DFT results

C on Si's site with added H near the interface of nitrided SiO2 on 4H-SiC(11-20) (0.9 Å into the 4H-SiC from interface 1) was studied in HSE06 hybrid DFT (remark: one site in one model; the passivant doesn't stay bonded at the defect; this method missed its lab check), where its isotropic C-13 HFC of the atom with the most spin, q = 0 equals 262.2 MHz.